First-principles data

Within DFT-r2SCAN, CaZn₂F₆ [#162] is found to have an elastic tensor component C11 of 135 GPa, an elastic tensor component C12 of 74.0 GPa, an elastic tensor component C13 of 67.1 GPa, an elastic tensor component C33 of 91.7 GPa, an elastic tensor component C44 of 44.7 GPa and an elastic tensor component C15 of 11.1 GPa. Within DFT-r2SCAN, TiV4Cr [P21/m] is found to have a magnetic moment of 0.02 μB per atom.